Relaxed structures from a DFT study of Mg on Si's site next to interstitial F in SiC (P63mc)

They can include metastable forms and reference structures, such as a clean host or a free molecule. Learned potentials proposed many of the starting structures, and made any amorphous part.

A periodic cell (C80FMgSi79, charge -2, net moment 1 μB), relaxed in HSE06:
161
Lattice="-6.1558 10.6622 0 7.6948 -2.6655 -10.0772 -12.3116 -5.3311 0" pbc="T T T"
Si -6.153 -5.334 -10.073
Si -3.073 -5.331 -10.074
Si 0.001 -5.327 -10.071
Si -7.686 -2.666 -10.072
Si -4.606 -2.67 -10.072
Si 1.535 -2.665 -10.07
Si 4.619 -2.672 -10.071
Si -9.23 0.001 -10.076
Si -6.148 -0.002 -10.075
Si -0.009 0.005 -10.065
Si 3.074 0.002 -10.069
Si -10.773 2.666 -10.074
Si -1.493 2.669 -10.076
Si 1.543 2.676 -10.068
Si 0.007 5.327 -10.063
C -4.956 2.793 -8.354
C -3.095 -0.196 -8.268
C -1.299 2.733 -8.303
C -6.158 -5.339 -8.184
C -3.077 -5.335 -8.186
C -7.673 -2.673 -8.185
C -4.629 -2.701 -8.185
C -1.526 -2.686 -8.188
C 1.532 -2.651 -8.184
C 4.625 -2.65 -8.184
C -9.227 0.001 -8.187
C -6.157 -0.019 -8.186
C -0.002 -0.003 -8.183
C 3.081 0 -8.18
C -10.778 2.674 -8.186
C -7.735 2.668 -8.189
C 1.605 2.668 -8.181
C -6.166 5.353 -8.187
C -3.075 5.424 -8.237
C 0.019 5.357 -8.181
Si -4.615 -6.218 -7.558
Si -6.148 -3.569 -7.557
Si -3.074 -3.556 -7.561
Si -0.002 -3.556 -7.556
Si -7.69 -0.898 -7.56
Si -4.599 -0.917 -7.566
Si -1.562 -0.903 -7.572
Si 1.528 -0.882 -7.558
Si 4.619 -0.889 -7.556
Si -9.252 1.777 -7.557
Si 0.035 1.798 -7.583
Si 3.103 1.779 -7.556
Si -1.548 4.418 -7.578
Si 1.54 4.444 -7.559
Si -7.688 4.451 -7.556
Si -3.077 7.133 -7.572
Si 0.001 7.11 -7.558
Si -6.212 1.748 -7.549
Mg -2.972 1.689 -7.528
Si -4.594 4.456 -7.541
F -3.207 3.449 -7.063
C -7.696 -6.22 -5.66
C -9.227 -3.555 -5.661
C -6.154 -3.561 -5.66
C -3.078 -3.556 -5.663
C -10.765 -0.887 -5.66
C -7.69 -0.891 -5.666
C -4.615 -0.901 -5.657
C -1.547 -0.889 -5.663
C 1.535 -0.888 -5.662
C -12.309 1.781 -5.66
C -9.234 1.777 -5.663
C -6.158 1.773 -5.658
C 0.006 1.78 -5.666
C -10.774 4.443 -5.662
C -7.704 4.444 -5.658
C -6.164 7.116 -5.657
C -3.08 7.115 -5.667
C -4.678 4.476 -5.613
C -1.516 4.453 -5.647
C -3.083 1.725 -5.413
Si -0.011 0.007 -5.051
Si -6.157 -5.334 -5.039
Si -7.692 -2.666 -5.045
Si -4.615 -2.667 -5.037
Si -1.541 -2.653 -5.044
Si -9.229 -0.003 -5.044
Si -6.145 -0.004 -5.042
Si -3.081 -0.006 -4.984
Si 3.072 -0.002 -5.046
Si -1.557 2.648 -5.013
Si -10.773 2.665 -5.041
Si -7.691 2.667 -5.037
Si -4.601 2.657 -5
Si 1.534 2.664 -5.044
Si -9.236 5.332 -5.038
Si -6.176 5.345 -5.013
Si -3.085 5.326 -5.043
Si 0 5.328 -5.036
Si -4.619 7.997 -5.043
Si -1.543 7.992 -5.044
C -9.24 -5.334 -3.158
C -7.692 -2.662 -3.162
C -9.225 -0.002 -3.159
C -0.003 0.002 -3.152
C -13.852 2.661 -3.154
C -10.769 2.661 -3.157
C -12.313 5.327 -3.151
C -9.231 5.332 -3.151
C -7.694 8.001 -3.158
C -10.768 -2.664 -3.15
C -4.616 -2.672 -3.146
C -12.305 0 -3.148
C -6.153 0 -3.15
C -3.08 -0.038 -3.092
C -7.695 2.667 -3.149
C -4.639 2.675 -3.103
C -1.52 2.674 -3.111
C -6.164 5.337 -3.133
C -3.077 5.331 -3.144
C -4.617 7.997 -3.15
Si -10.778 -4.441 -2.523
Si -7.704 -4.438 -2.541
Si -12.306 -1.775 -2.505
Si -9.231 -1.777 -2.522
Si -6.154 -1.776 -2.521
Si -3.073 -1.791 -2.494
Si -13.847 0.883 -2.518
Si -10.767 0.878 -2.529
Si -7.691 0.89 -2.518
Si -4.612 0.886 -2.504
Si -1.545 0.886 -2.51
Si -12.31 3.543 -2.527
Si -15.389 3.552 -2.521
Si -9.233 3.552 -2.516
Si -6.163 3.561 -2.495
Si -3.078 3.55 -2.51
Si -10.768 6.217 -2.514
Si -7.686 6.232 -2.522
Si -4.616 6.218 -2.515
Si -6.158 8.888 -2.52
C -10.767 0.865 -0.658
C -13.872 6.233 -0.662
C -7.667 6.24 -0.662
C -10.776 -4.442 -0.627
C -12.305 -1.78 -0.613
C -9.231 -1.779 -0.63
C -6.161 -1.772 -0.635
C -13.843 0.885 -0.622
C -7.694 0.89 -0.624
C -4.618 0.887 -0.609
C -1.537 0.887 -0.614
C -12.308 3.54 -0.643
C -9.234 3.548 -0.635
C -15.384 3.555 -0.625
C -6.162 3.56 -0.605
C -3.076 3.554 -0.612
C -10.763 6.22 -0.624
C -4.605 6.221 -0.621
C -9.224 8.877 -0.614
C -6.15 8.89 -0.625
Si -12.322 5.328 -0.069
Si -9.234 -0.003 0
Si -10.768 2.635 0.001
Si -15.392 5.334 -0.003
Si -10.772 8.01 -0.001

A periodic cell (C80FMgSi79, net moment 1 μB), relaxed in HSE06:
161
Lattice="-6.1558 10.6622 0 7.6948 -2.6655 -10.0772 -12.3116 -5.3311 0" pbc="T T T"
Si -4.614 -2.648 -10.074
Si -6.16 -0.005 -10.074
Si -7.674 2.668 -10.074
Si -4.624 2.652 -10.075
Si 0.035 5.312 -10.071
F 4.631 -3.12 -9.185
C -6.153 -5.338 -8.201
C -3.079 -5.333 -8.189
C -7.699 -2.67 -8.196
C -4.618 -2.661 -8.185
C -1.544 -2.665 -8.188
C 1.548 -2.668 -8.193
C -9.237 0.003 -8.189
C -6.158 -0.001 -8.186
C -3.077 0.005 -8.189
C 0.003 0 -8.19
C 3.078 -0.006 -8.204
C -10.779 2.666 -8.18
C -7.69 2.667 -8.186
C -4.616 2.665 -8.187
C -1.538 2.676 -8.187
C 1.54 2.67 -8.189
C -6.156 5.333 -8.196
C -3.077 5.346 -8.184
C 0 5.347 -8.176
C -1.537 7.959 -7.813
Si -4.617 -6.221 -7.554
Si -6.159 -3.558 -7.573
Si -3.081 -3.557 -7.564
Si -0.001 -3.551 -7.571
Si -7.7 -0.894 -7.567
Si -4.615 -0.885 -7.559
Si -1.54 -0.885 -7.563
Si 1.545 -0.893 -7.564
Si -9.228 1.782 -7.557
Si -6.157 1.776 -7.558
Si -3.076 1.778 -7.559
Si 0.003 1.779 -7.564
Si 3.075 1.773 -7.565
Si -7.695 4.444 -7.56
Si -4.62 4.443 -7.563
Si 1.542 4.44 -7.551
Si -1.538 4.453 -7.552
Si 4.618 -0.841 -7.529
Si -3.15 7.078 -7.43
Si 0.075 7.079 -7.42
C -9.237 -3.564 -5.667
C -6.167 -3.565 -5.68
C -3.08 -3.556 -5.672
C -10.773 -0.894 -5.657
C -7.706 -0.898 -5.678
C -4.616 -0.886 -5.663
C -1.54 -0.885 -5.666
C 1.549 -0.898 -5.672
C -9.228 1.777 -5.658
C -6.157 1.776 -5.669
C -3.076 1.78 -5.664
C 0.001 1.778 -5.673
C -10.771 4.439 -5.655
C -7.693 4.443 -5.663
C -4.617 4.448 -5.675
C -1.538 4.46 -5.663
C -6.151 7.106 -5.677
C -7.693 -6.225 -5.641
C -12.278 1.763 -5.569
C -3.105 7.093 -5.576
Si -4.632 -2.674 -5.073
Si -1.531 -2.67 -5.072
Si -6.172 -0.007 -5.064
Si 0.014 -0.004 -5.063
Si -4.62 2.676 -5.061
Si -1.535 2.68 -5.059
Si -6.152 -5.334 -5.032
Si -7.701 -2.672 -5.047
Si -12.303 -0.015 -5.002
Si -9.235 -0.002 -5.038
Si -3.078 0.006 -5.031
Si 3.076 -0.004 -5.031
Si -13.849 2.656 -5
Si -10.749 2.67 -5
Si -7.69 2.666 -5.036
Si 1.539 2.659 -5.037
Si -9.231 5.332 -5.039
Si -6.155 5.333 -5.044
Si -3.085 5.317 -5.008
Si -4.633 8 -5.01
C -7.701 -2.67 -3.157
C -4.646 -2.685 -3.196
C -9.244 0 -3.151
C -6.194 -0.012 -3.194
C 0.036 -0.01 -3.193
C -4.623 2.698 -3.193
C -1.531 2.7 -3.19
C -6.154 5.338 -3.157
C -7.67 7.984 -3.195
C -9.226 -5.334 -3.146
C -10.774 -2.669 -3.147
C -12.31 0 -3.128
C -3.078 0.015 -3.112
C -13.85 2.664 -3.125
C -10.761 2.674 -3.124
C -7.693 2.668 -3.146
C -12.311 5.326 -3.147
C -9.23 5.336 -3.147
C -3.079 5.326 -3.132
C -4.622 8.001 -3.131
Si -3.082 -1.85 -2.639
Si -4.726 0.946 -2.571
Si -1.43 0.949 -2.568
Si -10.758 -4.445 -2.511
Si -7.691 -4.445 -2.518
Si -12.306 -1.77 -2.505
Si -9.238 -1.777 -2.519
Si -6.165 -1.776 -2.537
Si -13.852 0.884 -2.504
Si -10.774 0.893 -2.506
Si -7.711 0.887 -2.514
Si -3.077 3.548 -2.523
Si -15.39 3.556 -2.506
Si -12.309 3.553 -2.506
Si -9.225 3.561 -2.505
Si -6.157 3.566 -2.517
Si -10.777 6.211 -2.522
Si -7.687 6.22 -2.524
Si -4.618 6.221 -2.512
Si -6.156 8.894 -2.524
Mg -3.076 0.064 -0.815
C -4.851 1.015 -0.753
C -1.302 1.019 -0.751
C -9.236 8.533 -0.797
C -10.725 -4.449 -0.616
C -9.235 -1.775 -0.625
C -6.16 -1.772 -0.64
C -12.292 -1.736 -0.615
C -13.856 0.888 -0.616
C -10.781 0.904 -0.617
C -7.742 0.884 -0.619
C -12.317 3.548 -0.616
C -3.077 3.547 -0.634
C -15.386 3.556 -0.616
C -9.231 3.563 -0.615
C -6.169 3.591 -0.624
C -13.836 6.22 -0.624
C -10.788 6.192 -0.624
C -7.682 6.211 -0.625
C -4.616 6.226 -0.621
C -6.155 8.896 -0.629
Si -12.294 -5.306 -0.016
Si -13.823 -2.663 -0.029
Si -10.772 -2.667 -0.005
Si -7.698 -2.663 -0.009
Si -9.256 0.003 -0.001
Si -6.174 0.021 -0.026
Si -16.927 2.672 -0.002
Si -10.77 2.673 0.001
Si -7.693 2.667 -0.006
Si -4.638 2.665 -0.032
Si -9.23 5.335 0.001
Si -6.151 5.337 0.001
Si -3.081 5.322 -0.008
Si -10.812 7.966 -0.002

A periodic cell (C80FMgSi79, charge +1, net moment 2 μB), relaxed in HSE06:
161
Lattice="-6.1558 10.6622 0 7.6948 -2.6655 -10.0772 -12.3116 -5.3311 0" pbc="T T T"
Si -6.163 -5.295 -10.063
Si -3.062 -5.288 -10.06
Si 0.005 -5.331 -10.073
Si -7.688 -2.664 -10.074
Si -1.538 -2.648 -10.07
Si -3.08 -0.007 -10.072
Si 0.001 0.002 -10.076
Si -7.642 2.649 -10.072
Si -1.542 2.648 -10.073
Si -4.598 2.66 -10.072
F -10.751 3.054 -9.219
C -6.143 -5.339 -8.172
C -3.085 -5.339 -8.169
C -7.692 -2.666 -8.188
C -4.62 -2.671 -8.189
C -1.539 -2.664 -8.184
C 1.538 -2.667 -8.19
C 4.627 -2.666 -8.198
C -9.235 0.008 -8.193
C -6.16 0.001 -8.191
C -3.08 -0.003 -8.184
C 0.002 0 -8.189
C 3.083 -0.004 -8.189
C -7.703 2.668 -8.185
C -4.617 2.665 -8.187
C -1.539 2.662 -8.186
C 1.541 2.669 -8.189
C -6.158 5.328 -8.187
C -3.078 5.33 -8.197
C 0.003 5.338 -8.198
C -10.77 2.698 -7.822
Si 0 -3.557 -7.559
Si -3.078 -3.549 -7.554
Si -7.697 -0.89 -7.559
Si -4.623 -0.892 -7.565
Si -1.536 -0.886 -7.559
Si 1.539 -0.889 -7.563
Si 4.622 -0.89 -7.556
Si -6.151 1.775 -7.555
Si -3.08 1.776 -7.561
Si 0.003 1.776 -7.564
Si 3.08 1.778 -7.565
Si -4.616 4.442 -7.558
Si -1.538 4.442 -7.571
Si 1.54 4.449 -7.564
Si -3.078 7.104 -7.567
Si -6.16 -3.549 -7.549
Si -9.183 1.747 -7.481
Si -7.693 4.445 -7.543
Si -0.047 7.078 -7.492
Si -4.615 -6.135 -7.398
C -7.679 -6.226 -5.666
C -9.232 -3.554 -5.673
C -6.162 -3.552 -5.656
C -3.084 -3.554 -5.667
C -10.772 -0.874 -5.671
C -7.701 -0.887 -5.663
C -4.63 -0.894 -5.676
C -1.537 -0.887 -5.661
C 1.541 -0.889 -5.664
C -6.156 1.779 -5.661
C -3.08 1.777 -5.67
C 0.002 1.777 -5.665
C -4.615 4.444 -5.664
C -1.535 4.452 -5.679
C -6.155 7.106 -5.669
C -3.067 7.106 -5.678
C -12.316 1.774 -5.619
C -9.222 1.775 -5.611
C -7.697 4.444 -5.649
C -10.77 4.482 -5.557
Si -1.546 -2.673 -5.062
Si -3.095 -0.007 -5.073
Si 3.094 -0.006 -5.071
Si -1.54 2.679 -5.075
Si 1.543 2.681 -5.073
Si -4.605 7.987 -5.066
Si -6.166 -5.315 -4.999
Si -7.699 -2.662 -5.039
Si -4.622 -2.666 -5.04
Si -12.312 -0.005 -5.027
Si -9.233 -0.004 -5.02
Si -6.162 0 -5.042
Si 0.002 0 -5.047
Si -13.854 2.666 -5.025
Si -10.77 2.673 -4.997
Si -7.684 2.671 -5.014
Si -4.616 2.667 -5.041
Si -9.219 5.348 -4.997
Si -6.152 5.332 -5.035
Si -3.075 5.332 -5.047
C -9.198 -5.345 -3.192
C -4.623 -2.67 -3.152
C -10.765 -2.631 -3.191
C -6.167 -0.003 -3.154
C -3.115 -0.017 -3.196
C -1.542 2.697 -3.194
C -3.071 5.33 -3.158
C -7.721 7.971 -3.188
C -4.588 7.974 -3.192
C -7.699 -2.666 -3.147
C -12.31 -0.004 -3.142
C -9.234 0.003 -3.139
C 0.001 -0.006 -3.109
C -13.848 2.664 -3.142
C -10.773 2.663 -3.124
C -7.69 2.669 -3.134
C -4.616 2.665 -3.15
C -12.313 5.333 -3.126
C -9.227 5.329 -3.124
C -6.151 5.332 -3.145
Si -10.682 -4.394 -2.635
Si -1.631 0.934 -2.637
Si -6.155 8.756 -2.58
Si -7.683 -4.44 -2.513
Si -12.311 -1.776 -2.53
Si -9.226 -1.764 -2.515
Si -6.159 -1.778 -2.519
Si -3.084 -1.786 -2.536
Si -13.85 0.886 -2.517
Si -10.773 0.886 -2.507
Si -7.697 0.892 -2.514
Si -4.637 0.887 -2.528
Si -15.386 3.548 -2.53
Si -12.312 3.554 -2.504
Si -9.232 3.551 -2.502
Si -6.152 3.556 -2.511
Si -3.082 3.563 -2.525
Si -10.769 6.218 -2.508
Si -7.695 6.207 -2.505
Si -4.605 6.208 -2.519
Mg 0 -0.018 -0.875
C -10.473 -4.275 -0.778
C -1.833 1.05 -0.78
C -6.156 8.633 -0.743
C -12.309 -1.787 -0.63
C -9.219 -1.751 -0.618
C -6.157 -1.779 -0.625
C -13.847 0.886 -0.624
C -10.777 0.883 -0.616
C -7.701 0.894 -0.622
C -4.655 0.886 -0.631
C -9.239 3.541 -0.614
C -15.39 3.551 -0.635
C -12.311 3.551 -0.615
C -6.154 3.554 -0.619
C -3.084 3.567 -0.626
C -13.818 6.22 -0.62
C -10.765 6.215 -0.619
C -7.712 6.188 -0.615
C -4.595 6.196 -0.624
C -9.234 8.878 -0.64
Si -12.313 0 0.001
Si -6.177 -0.005 0
Si -3.131 -0.019 -0.007
Si -13.849 2.662 -0.002
Si -4.621 2.664 -0.002
Si -6.152 5.331 -0.002
Si -10.775 7.991 -0.006
Si -7.695 7.973 -0.017
Si -4.616 7.978 -0.014

A periodic cell (C80FMgSi79, net moment 1 μB), relaxed in HSE06:
161
Lattice="-6.1558 10.6622 0 7.6948 -2.6655 -10.0772 -12.3116 -5.3311 0" pbc="T T T"
Si -3.072 -5.282 -10.072
Si 0.001 -5.329 -10.075
Si -1.544 -2.645 -10.073
Si -3.087 -0.006 -10.074
Si -7.65 2.651 -10.07
Si -4.601 2.664 -10.074
F -10.37 2.892 -9.186
C -6.15 -5.337 -8.189
C -3.089 -5.339 -8.177
C -7.696 -2.662 -8.188
C -4.625 -2.669 -8.193
C -1.544 -2.663 -8.186
C 1.532 -2.666 -8.191
C 4.619 -2.662 -8.212
C -9.238 0.014 -8.187
C -6.164 0.003 -8.19
C -3.084 -0.001 -8.186
C -0.003 0.002 -8.191
C 3.079 -0.001 -8.192
C -7.707 2.663 -8.173
C -4.619 2.668 -8.188
C -1.543 2.664 -8.189
C 1.537 2.672 -8.19
C -6.163 5.329 -8.187
C -3.081 5.333 -8.201
C 0.002 5.337 -8.21
C -10.741 2.686 -7.815
Si -6.165 -3.555 -7.56
Si -0.004 -3.555 -7.561
Si -3.084 -3.55 -7.559
Si -7.701 -0.89 -7.559
Si -4.627 -0.891 -7.565
Si -1.54 -0.884 -7.558
Si 1.536 -0.886 -7.565
Si 4.621 -0.891 -7.568
Si -6.152 1.779 -7.551
Si -3.081 1.778 -7.56
Si -0.001 1.779 -7.564
Si 3.077 1.779 -7.568
Si -4.617 4.446 -7.56
Si -1.539 4.448 -7.577
Si 1.537 4.453 -7.566
Si -3.077 7.11 -7.577
Si -7.699 4.443 -7.544
Si -0.043 7.087 -7.536
Si -4.628 -6.14 -7.426
Si -9.171 1.733 -7.422
C -7.684 -6.222 -5.673
C -9.235 -3.552 -5.675
C -6.164 -3.554 -5.661
C -3.088 -3.555 -5.672
C -10.772 -0.872 -5.672
C -7.7 -0.889 -5.66
C -4.631 -0.893 -5.677
C -1.542 -0.885 -5.664
C 1.535 -0.886 -5.668
C -6.153 1.78 -5.656
C -3.081 1.78 -5.671
C -0.002 1.778 -5.667
C -4.616 4.446 -5.665
C -1.536 4.456 -5.685
C -6.158 7.107 -5.671
C -3.067 7.109 -5.685
C -12.308 1.782 -5.646
C -9.204 1.764 -5.57
C -7.699 4.443 -5.647
C -10.774 4.476 -5.574
Si -1.55 -2.67 -5.061
Si -3.096 -0.003 -5.064
Si 3.088 -0.005 -5.073
Si -1.542 2.683 -5.068
Si 1.538 2.682 -5.073
Si -4.606 7.99 -5.068
Si -6.169 -5.317 -5.007
Si -7.7 -2.665 -5.041
Si -4.625 -2.665 -5.042
Si -9.23 -0.013 -5.006
Si -6.161 -0.001 -5.039
Si -0.005 0.001 -5.033
Si -13.851 2.669 -5.038
Si -10.767 2.671 -5.001
Si -7.675 2.671 -4.999
Si -4.613 2.67 -5.036
Si -9.225 5.347 -5.004
Si -6.154 5.335 -5.034
Si -3.075 5.336 -5.049
Si -0.001 5.333 -5.038
C -9.207 -5.342 -3.195
C -4.626 -2.668 -3.155
C -10.772 -2.632 -3.194
C -12.314 0.004 -3.151
C -6.171 0 -3.152
C -3.117 -0.01 -3.196
C -13.85 2.668 -3.15
C -1.547 2.702 -3.198
C -3.076 5.335 -3.16
C -7.724 7.975 -3.193
C -4.591 7.977 -3.197
C -7.702 -2.666 -3.148
C -9.238 -0.002 -3.129
C -0.014 -0.004 -3.114
C -10.776 2.665 -3.126
C -7.688 2.673 -3.124
C -4.617 2.669 -3.147
C -12.317 5.335 -3.131
C -9.233 5.33 -3.13
C -6.154 5.335 -3.145
Si -10.711 -4.404 -2.639
Si -1.648 0.951 -2.573
Si -6.157 8.767 -2.572
Si -7.691 -4.441 -2.514
Si -12.32 -1.774 -2.534
Si -9.233 -1.77 -2.513
Si -6.162 -1.776 -2.519
Si -3.084 -1.777 -2.536
Si -13.854 0.89 -2.521
Si -10.779 0.886 -2.508
Si -7.7 0.892 -2.508
Si -4.635 0.888 -2.518
Si -15.392 3.551 -2.534
Si -12.316 3.556 -2.507
Si -9.235 3.554 -2.502
Si -6.15 3.561 -2.504
Si -3.081 3.567 -2.516
Si -10.773 6.221 -2.511
Si -7.699 6.213 -2.507
Si -4.608 6.217 -2.515
C -10.463 -4.262 -0.797
Mg -0.055 -0.027 -0.816
C -1.77 1.022 -0.756
C -6.157 8.625 -0.755
C -12.319 -1.78 -0.637
C -6.163 -1.777 -0.626
C -9.222 -1.748 -0.617
C -13.853 0.892 -0.626
C -10.785 0.885 -0.617
C -7.71 0.897 -0.619
C -4.668 0.884 -0.626
C -9.247 3.541 -0.615
C -15.396 3.555 -0.636
C -12.316 3.554 -0.617
C -6.158 3.558 -0.616
C -3.089 3.587 -0.62
C -13.822 6.22 -0.619
C -10.769 6.219 -0.622
C -7.721 6.184 -0.618
C -4.596 6.201 -0.619
C -9.237 8.886 -0.644
Si -12.323 -0.002 -0.005
Si -6.179 0.002 -0.002
Si -3.099 0.019 -0.04
Si -13.857 2.665 -0.003
Si -7.697 2.671 0
Si -4.618 2.666 -0.008
Si -1.566 2.662 -0.024
Si -9.241 5.315 0.001
Si -6.155 5.337 -0.005
Si -3.081 5.333 -0.001
Si -10.771 8.001 -0.013
Si -7.69 7.976 -0.037
Si -4.634 7.982 -0.023

A periodic cell (C80FMgSi79, charge -1), relaxed in HSE06:
161
Lattice="-6.1558 10.6622 0 7.6948 -2.6655 -10.0772 -12.3116 -5.3311 0" pbc="T T T"
Si -4.617 -2.651 -10.075
Si -6.166 -0.011 -10.075
Si -7.679 2.664 -10.075
F 4.952 -2.62 -9.14
C -6.168 -5.352 -8.193
C -3.085 -5.339 -8.188
C -7.703 -2.675 -8.196
C -4.622 -2.666 -8.186
C -1.547 -2.671 -8.192
C 1.541 -2.67 -8.208
C -9.243 0 -8.191
C -6.163 -0.006 -8.187
C -3.08 -0.001 -8.192
C 0.002 -0.006 -8.193
C 3.083 -0.012 -8.193
C -10.792 2.661 -8.181
C -7.696 2.663 -8.186
C -4.622 2.659 -8.189
C -1.54 2.67 -8.19
C 1.538 2.665 -8.19
C -6.16 5.328 -8.201
C -3.078 5.335 -8.208
C -0.008 5.347 -8.187
C -1.527 7.994 -7.771
Si -4.626 -6.228 -7.551
Si -6.163 -3.566 -7.572
Si -3.084 -3.562 -7.563
Si 0 -3.556 -7.577
Si -7.707 -0.897 -7.569
Si -4.619 -0.89 -7.559
Si -1.542 -0.891 -7.565
Si 1.546 -0.898 -7.569
Si -9.239 1.78 -7.561
Si -6.161 1.773 -7.56
Si -3.078 1.775 -7.563
Si -0.001 1.775 -7.569
Si 3.069 1.769 -7.564
Si -7.698 4.441 -7.562
Si -4.617 4.442 -7.577
Si 1.529 4.44 -7.562
Si -1.541 4.453 -7.566
Si -3.133 7.075 -7.501
Si 4.61 -0.823 -7.441
Si 0.063 7.065 -7.408
C -9.242 -3.561 -5.664
C -6.167 -3.563 -5.679
C -3.081 -3.56 -5.673
C -10.778 -0.895 -5.661
C -7.709 -0.899 -5.679
C -4.619 -0.889 -5.668
C -1.542 -0.891 -5.673
C 1.551 -0.898 -5.676
C -9.23 1.776 -5.659
C -6.159 1.774 -5.671
C -3.079 1.775 -5.671
C -0.001 1.775 -5.678
C -7.695 4.441 -5.665
C -4.616 4.449 -5.684
C -1.538 4.458 -5.673
C -6.148 7.104 -5.684
C -7.695 -6.195 -5.579
C -12.276 1.757 -5.555
C -10.776 4.438 -5.648
C -3.086 7.102 -5.62
Si -4.631 -2.674 -5.065
Si -1.53 -2.674 -5.067
Si -6.172 -0.01 -5.063
Si 0.011 -0.011 -5.07
Si -4.618 2.675 -5.065
Si -1.54 2.679 -5.069
Si -9.246 -5.325 -5.009
Si -6.148 -5.323 -5.008
Si -7.703 -2.673 -5.046
Si -12.307 -0.02 -5
Si -9.239 -0.005 -5.04
Si -3.08 -0.001 -5.024
Si -13.845 2.663 -4.996
Si -10.75 2.668 -4.996
Si -7.691 2.664 -5.037
Si 1.532 2.659 -5.038
Si -9.233 5.331 -5.035
Si -6.154 5.331 -5.047
Si -3.081 5.324 -5.027
Si -4.623 7.996 -5.028
C -7.705 -2.674 -3.157
C -4.648 -2.691 -3.199
C -9.247 -0.005 -3.153
C -6.193 -0.015 -3.197
C 0.032 -0.018 -3.206
C -4.624 2.693 -3.197
C -1.538 2.701 -3.205
C -6.154 5.331 -3.159
C -7.671 7.977 -3.2
C -9.238 -5.332 -3.131
C -10.782 -2.672 -3.147
C -12.314 -0.007 -3.125
C -3.081 -0.002 -3.129
C -13.853 2.661 -3.122
C -10.762 2.671 -3.12
C -7.694 2.664 -3.147
C -12.309 5.326 -3.132
C -9.23 5.333 -3.145
C -3.081 5.328 -3.145
C -4.619 7.995 -3.144
Si -3.083 -1.881 -2.577
Si -4.709 0.934 -2.572
Si -1.447 0.941 -2.591
Si -10.775 -4.449 -2.504
Si -7.695 -4.447 -2.511
Si -12.317 -1.779 -2.502
Si -9.242 -1.783 -2.519
Si -6.162 -1.782 -2.538
Si -13.856 0.88 -2.504
Si -10.777 0.888 -2.506
Si -7.709 0.882 -2.517
Si -3.08 3.546 -2.532
Si -15.396 3.553 -2.505
Si -12.312 3.551 -2.501
Si -9.225 3.559 -2.503
Si -6.154 3.56 -2.516
Si -10.775 6.214 -2.507
Si -7.687 6.22 -2.514
Si -4.62 6.218 -2.517
Si -6.163 8.887 -2.532
Mg -3.081 0.001 -0.805
C -4.843 1.007 -0.756
C -1.279 1.038 -0.807
C -9.244 8.619 -0.771
C -10.73 -4.453 -0.611
C -9.24 -1.781 -0.626
C -6.162 -1.782 -0.646
C -12.297 -1.736 -0.61
C -13.861 0.882 -0.616
C -10.783 0.9 -0.618
C -7.745 0.879 -0.624
C -12.323 3.537 -0.614
C -3.079 3.545 -0.639
C -15.392 3.551 -0.615
C -9.231 3.558 -0.615
C -6.163 3.581 -0.62
C -13.84 6.213 -0.621
C -10.798 6.179 -0.617
C -7.671 6.202 -0.618
C -4.617 6.221 -0.625
C -6.163 8.89 -0.638
Si -10.778 -2.672 -0.004
Si -7.693 -2.666 -0.014
Si -9.256 -0.003 -0.004
Si -6.168 0.013 -0.042
Si 0.002 0.022 -0.034
Si -4.633 2.649 -0.032
Si -10.771 2.669 -0.001
Si -7.691 2.661 -0.009
Si -1.518 2.654 -0.039
Si -12.317 5.312 0
Si -9.23 5.338 -0.006
Si -6.156 5.331 -0.003
Si -3.086 5.316 -0.01
Si -10.764 7.978 -0.043
Si -7.717 7.993 -0.032
Si -4.631 8 -0.007
